Calculated properties

transition-state theory on rev-vdW-DF2//r2SCAN+rVV10 run on amorphous WO3 with 4.1 OH per nm² (a model of tungsten's native oxide), carrying the product of O-H* + Ru(dmbd)(CO)3 → O-Ru(CO)3(dmbd·H)*, reaction Ru(CO)3(dmbd·H)* + H2 → RuH(CO)3(dmbd·H)* + H* (with that H on an atom that held the fragment), 10 Pa gas pressure, 1.46 nm² cell (remark: not checked against measurements; an unconfirmed saddle; one patch of a glass that a learned potential made; with estimated vibrations) finished: log10 of the rate constant of the reaction from the adsorbed state in s⁻¹ (250 °C) = 0.1
transition-state theory on optB88-vdW//r2SCAN+rVV10 run on a-MoO3 surface (4.1 OH nm⁻²) representing the native oxide of molybdenum, reaction [C2H3O2]* + MoO2Cl2 → Cl* + [C2H3O2]MoO2Cl* at a full inhibitor layer of acetic acid (bound by AcOH + OH* → C2H3O2* + H2O; 4.1 per nm²), less one molecule per cell,, 10 Pa gas pressure, 1.46 nm² cell (remark: not checked against measurements; a structure isn't fully relaxed; from a constrained structure, not a true saddle; one patch of a glass that a learned potential made; the reference layer relaxed to a lower form; with estimated vibrations) finished: log10 of the rate constant of the reaction from the adsorbed state in s⁻¹ (400 °C) = 8.8
transition-state theory on optB88-vdW//r2SCAN+rVV10 run on α-cristobalite SiO2(101) slab terminated with NH2 at 4.9 groups/nm², reaction Mo(CO)6 → MoC6O6(NH2)* (in which the surface's Si-N bond parts, with what it took from the surface in brackets), 10 Pa gas pressure, 1.63 nm² cell (remark: r2SCAN+rVV10 missed its lab check on sticking probabilities; the slab has a lower form; the surface is metastable, as it has a lower form; with estimated vibrations) finished: log10 of the rate constant of the reaction from the adsorbed state in s⁻¹ (250 °C) = -2.1
transition-state theory on rev-vdW-DF2//r2SCAN+rVV10 run on Ru (0001), bare, reaction [C2H3O2]* + Ru(acac)3 → acac* + [C2H3O2]Ru(acac)2* (Ru(acac)3 = tris(acetylacetonato)ruthenium) at a full inhibitor layer of acetic acid (bound by AcOH → C2H3O2* + ½ H2; 7.6 per nm²), less one molecule per cell,, 10 Pa gas pressure, 1.57 nm² cell (remark: not checked against measurements; from a constrained structure, not a true saddle; its electronic state is in doubt; with estimated vibrations) finished: log10 of the rate constant of the reaction from the adsorbed state in s⁻¹ (250 °C) = -49.0
transition-state theory on optB88-vdW//r2SCAN+rVV10 run on Cu (111), bare, reaction AlMe2(OiPr) → AlMe(OiPr)* + Me* (AlMe2(OiPr) = isopropoxodimethylaluminium) at a full inhibitor layer of acetylacetone (enol) (bound by Hacac → C5H7O2* + ½ H2; 2.7 per nm²), 10 Pa gas pressure, 1.48 nm² cell (remark: not checked against measurements; from a constrained structure, not a true saddle; the inhibitors move aside, over an unknown barrier; the top may be a constrained point on the way into the layer; with estimated vibrations) finished: log10 of the rate constant of the reaction from the adsorbed state in s⁻¹ (250 °C) = 0.0
transition-state theory on rev-vdW-DF2//r2SCAN+rVV10 run on bare TiN(100) surface, reaction [C12H28NSi]* + Ru(EtCp)2 → EtCp* + [C12H28NSi]Ru(EtCp)* (Ru(EtCp)2 = bis(ethylcyclopentadienyl)ruthenium) at a full inhibitor layer of (dimethylamino)dimethyl(octyl)silane (bound by SiMe2(nOct)(NMe2) → SiC12H28N* + ½ H2; 1.1 per nm²), 10 Pa gas pressure, 1.78 nm² cell (remark: not checked against measurements; from a constrained structure, not a true saddle; its electronic state is in doubt; with estimated vibrations) finished: log10 of the rate constant of the reaction from the adsorbed state in s⁻¹ (250 °C) = -35.9
transition-state theory on rev-vdW-DF2//r2SCAN+rVV10 run on a-HfO2 (6.7 OH/nm²), reaction Hf(NMe2)4 → HfC8H24N4(H)* (in which the surface's O-H bond parts, with what it took from the surface in brackets; Hf(NMe2)4 = tetrakis(dimethylamido)hafnium) at a full inhibitor layer of phenylphosphonic acid (bound by PhPO3H2 + OH* → PC6H5O3* + H* + H2O; 3.3 per nm²), less one molecule per cell,, 10 Pa gas pressure, 1.19 nm² cell (remark: not checked against measurements; from a constrained structure, not a true saddle; one patch of a glass that a learned potential made; the top may be a constrained point on the way into the layer; with estimated vibrations) finished: log10 of the rate constant of the reaction from the adsorbed state in s⁻¹ (250 °C) = 1.2
transition-state theory on optB88-vdW//r2SCAN+rVV10 run on a-Al2O3 (7.2 OH/nm²), reaction O-H* + Ru(EtCp)(NC4H4) → O-Ru(NC4H4)* + EtCpH (Ru(EtCp)(NC4H4) = (ethylcyclopentadienyl)(pyrrolyl)ruthenium), 10 Pa gas pressure, 1.11 nm² cell (remark: r2SCAN+rVV10 missed its lab check on sticking probabilities; a lower path may exist; one patch of a glass that a learned potential made; the slab has a lower form) finished: log10 of the rate constant of the reaction from the adsorbed state in s⁻¹ (250 °C) = -11.9
transition-state theory on optB88-vdW//r2SCAN+rVV10 run on a-Ta2O5 (4.7 OH/nm²), reaction Ru(cymene)(chd) → Ru(cymene)* + chd (Ru(cymene)(chd) = (1,3-cyclohexadiene)(p-cymene)ruthenium), 10 Pa gas pressure, 1.27 nm² cell (remark: r2SCAN+rVV10 missed its lab check on sticking probabilities; a lower path may exist; one patch of a glass that a learned potential made; the slab has a lower form; with estimated vibrations) finished: log10 of the rate constant of the reaction from the adsorbed state in s⁻¹ (250 °C) = -9.2
transition-state theory on rev-vdW-DF2//r2SCAN+rVV10 run on native cobalt oxide, modelled as wurtzite CoO(0001) with 5.7 bridging OH/nm², reaction O-H* + Ru(cymene)(chd) → O-Ru(cymene)(chd·H)* (Ru(cymene)(chd) = (1,3-cyclohexadiene)(p-cymene)ruthenium), 10 Pa gas pressure, 1.40 nm² cell (remark: this method missed its lab check on sticking probabilities; a lower path may exist; this method nearly closes the oxide's gap) finished: log10 of the rate constant of the reaction from the adsorbed state in s⁻¹ (250 °C) = 3.0
transition-state theory on rev-vdW-DF2//r2SCAN+rVV10 run on bare Co(0001), reaction Ru(EtCp)2 → Ru(EtCp)* + EtCp* (Ru(EtCp)2 = bis(ethylcyclopentadienyl)ruthenium) at a full inhibitor layer of butylphosphonic acid (bound by BuPO3H2 → PC4H10O3* + ½ H2; 5.4 per nm²), less one molecule per cell,, 1.47 nm² cell, gas at 10 Pa (remark: not checked against measurements; a surface atom is drawn up, over an unknown barrier; from a constrained structure, not a true saddle; with estimated vibrations) finished: log10 of the rate constant of the reaction from the adsorbed state in s⁻¹ (250 °C) = -39.7
transition-state theory on optB88-vdW//r2SCAN+rVV10 run on bare W(110), reaction [C4H9S]* + Hf(OiPr)4 → OiPr* + [C4H9S]Hf(OiPr)3 (Hf(OiPr)4 = tetraisopropoxohafnium) at a full inhibitor layer of butanethiol (bound by BuSH → C4H9S* + ½ H2; 6.1 per nm²), 1.48 nm² cell, gas at 10 Pa (remark: not checked against measurements; a surface atom is drawn up, over an unknown barrier; an inhibitor lifts off the surface, over an unknown barrier; from a constrained structure, not a true saddle; with estimated vibrations) finished: log10 of the rate constant of the reaction from the adsorbed state in s⁻¹ (250 °C) = -81.4